Calculated properties

Formula	Method	Result
CH3CN adsorbed on Ni/Si-terminated NiSi(010) (axes b < a < c)	rev-vdW-DF2	shortest interfacial C–Si bond, adsorbate C to surface Si 1.96 angstrom; shortest interfacial N–Si bond, adsorbate N to surface Si 1.75 angstrom; r(C–H) within the adsorbate 1.10 angstrom; d(C–C) in the adsorbate 1.50 angstrom; r(C–N) within the adsorbate 1.28 angstrom
Si-terminated CoSi<sub>2</sub>(111) slab with adsorbed cyclo[CCHCHCHCH]	rev-vdW-DF2	shortest interfacial C–Si bond, adsorbate C to surface Si 1.90 angstrom; shortest interfacial C–Co bond, adsorbate C to surface Co 2.13 angstrom; max. C-C bond length (adsorbate) 1.50 angstrom; r(C–H) within the adsorbate 1.09 angstrom
HCO on Si-terminated NiSi<sub>2</sub>(111)	rev-vdW-DF2	shortest interfacial C–Si bond, adsorbate C to surface Si 1.92 angstrom; shortest interfacial C–Ni bond, adsorbate C to surface Ni 2.05 angstrom; shortest interfacial O–Si bond, adsorbate O to surface Si 1.73 angstrom; r(C–H) within the adsorbate 1.10 angstrom; r(C–O) within the adsorbate 1.41 angstrom
CH<sub>3</sub>CHCH<sub>2</sub> on Si-terminated Mo<sub>3</sub>Si(110)	rev-vdW-DF2	shortest interfacial C–Si bond, adsorbate C to surface Si 2.07 angstrom; shortest interfacial C–Mo bond, adsorbate C to surface Mo 2.21 angstrom; r(C–H) within the adsorbate 1.10 angstrom; max. C-C bond length (adsorbate) 1.51 angstrom